Computed values

| Crystal | Space group | System | Theory | Remark | Result |
|---|---|---|---|---|---|
| TaIrZn2 | F-43m | - | rVV10 | doubtful: the gap is so narrow that the bands may be crossed or inverted | calculated smallest direct gap 0.910 eV |
| LaAl2Si2 | I4/mmm | neutral aluminum vacancy, vs. pure elements, 45 atoms/cell | WC | doubtful: it includes the strain energy of another functional's geometry | E_form 0.2 eV |
| Ga4NAs3 | Amm2 | neutral nitrogen vacancy, supercell of 32 atoms | DFT (LDA) | - | density of states within about 0.4 eV of the Fermi energy 0.175 states/eV per atom |
| KH2MnPO5 | Pmn21 | (100) surface, 8.5 Å film | r²SCAN+SOC | not the ground state | magnetic moment per atom 0.5 μ_B/atom |
| VFe5Pd2 | I4/mmm | - | PET-OMat-S (machine-learned potential) | doubtful: it relaxed to a cell whose proportions differ from the given one's by over 8% | cell volume per atom 13 Å³/atom |
| Ca3FeN3 | Cmcm | (001) surface, 12.4 Å film | hybrid DFT (HSE06) | - | EA 3.0 eV |
| PbSn5Te6 | C2/m | (010) surface, 20.1 Å film | DFT (PBEsol) | - | surface energy γ 0.4 J/m^2 |
| silver arsenate | P-43n | cobalt substitutional on arsenic, 1/4 substitution | r²SCAN+rVV10 | - | ΔE_sub 2.8 eV |
| Sn3S4Se2 | - | sheet | DFT (r2SCAN) | - | EA 5.2 eV |
| PdPtNi2Si4 | Pm | - | DFT (r2SCAN) | - | enthalpy of formation -0.5 eV per atom |
| magnesium metasilicate | Imm2 | fluorine substitutional on oxygen (site 1 of 4), 1/18 substitution | hybrid DFT (HSE06) | doubtful: it includes the strain energy of another functional's geometry | ΔE_sub 3.3 eV |
| Hf3ZrTiSe9Cl | - | 2D slab, middle pair | DFT (r2SCAN) | - | density of states within about 0.4 eV of the Fermi energy 0.347 states/eV per atom |
| Cd5S4Se | I-4 | (100) surface, 13.9 Å film | r²SCAN+rVV10 | - | EA 4.9 eV |
| BiGaSe3 | P2_1/m | - | DFT (r2SCAN) | - | cell volume per atom 31 Å³/atom |
| zinc telluride | - | iridium substitutional on zinc, 1/16 substitution | DFT (r2SCAN) | - | ΔE_sub 2.9 eV |
| RbKAgP | P2_1/m | - | GAM | - | calculated band gap 1.3 eV |